MgCd2Se3 (P-3m1), (10-10) surface, 10.3 Å film
functional: HSEsol
ionization energy: 5.40 eV

Al1 Ge1 P1 (P3m1), (11$\bar{2}$0) surface, thickness t = 7.8 Å
functional: r²SCAN
ionization energy: 5.28 eV

K1 Li1 Sb1 Tl1 (R3m), (11$\bar{2}$0) surface, thickness t = 9.4 Å
functional: N12
ionization energy: 3.03 eV

As2 Ba3 Bi1 Na3 (P$\bar{6}$2m), (10$\bar{1}$0) surface, thickness t = 14.2 Å
functional: GGA-PBEsol
ionization energy: 2.23 eV

KLiCu2Cl4 (I222), (010) surface, 11.0 Å film
functional: GGA-PBEsol
ionization energy: 5.59 eV

As2 Cd2 Ra1 (P$\bar{3}$m1), (11$\bar{2}$0) surface, thickness t = 6.8 Å
functional: HSE
ionization energy: 3.98 eV

Ca1 F6 He2 Zr1 (Fm$\bar{3}$m), (110) surface, thickness t = 6.0 Å
functional: r2SCAN+D3(BJ)-ATM
ionization energy: 9.49 eV

K1 Na1 O2 Zn1 (C2/c), (110) surface, thickness t = 9.7 Å
functional: r²SCAN
ionization energy: 3.10 eV